Computed values

At the DFT-r2SCAN level, trigonal PdIr₂F₉ [P321, no. 150] shows a volume dependence of the magnetic moment, ∂ln m/∂ln V of 0.03 and a B of 31.3 GPa. At the DFT-r2SCAN level, tetragonal Mg₃Ni₄Ga [I4/mmm, no. 139] shows a volume dependence of the magnetic moment, ∂ln m/∂ln V of 2.66 and a B of 111 GPa. According to DFT-r2SCAN, monoclinic Co₃RhAs₄ [Pm, no. 6] has a volume dependence of the magnetic moment, ∂ln m/∂ln V of 2.39 and a B of 160 GPa. At the DFT-r2SCAN level, cubic Hf₂MnCo [Fm3̄m, no. 225] shows a volume dependence of the magnetic moment, ∂ln m/∂ln V of 2.71 and a B of 163 GPa. According to DFT-r2SCAN, Ni5ZnSb [P4/mmm] has a volume dependence of the magnetic moment, ∂ln m/∂ln V of 2.68 and a B of 162 GPa. At the r2SCAN+U+rVV10 level, In2Cr3F8 [P-1] shows a volume dependence of the magnetic moment, ∂ln m/∂ln V of 0.10 and a B of 15.3 GPa. At the DFT-r2SCAN level, La2TiAu3Ge4 [P-4m2] shows a volume dependence of the magnetic moment, ∂ln m/∂ln V of -0.27 and a B of 101 GPa. At the DFT-r2SCAN level, hexagonal Co₆Si₂B [P6̄2m, no. 189] shows a volume dependence of the magnetic moment, ∂ln m/∂ln V of 1.10 and a B of 226 GPa. According to DFT-r2SCAN, hexagonal MnAl₅ [P6̄2m, no. 189] has a volume dependence of the magnetic moment, ∂ln m/∂ln V of 2.21 and a B of 80.6 GPa. According to r2SCAN+U, tetragonal GaV₂O₄ [I4₁/amd, no. 141] has a volume dependence of the magnetic moment, ∂ln m/∂ln V of 0.25 and a B of 208 GPa. According to DFT-r2SCAN, Mo5Cr [Cmmm] has a volume dependence of the magnetic moment, ∂ln m/∂ln V of 8.57 and a B of 243 GPa. At the r2SCAN+U level, MnFe2Ti3(PO4)6 [P1] shows a volume dependence of the magnetic moment, ∂ln m/∂ln V of -0.01 and a B of 126 GPa.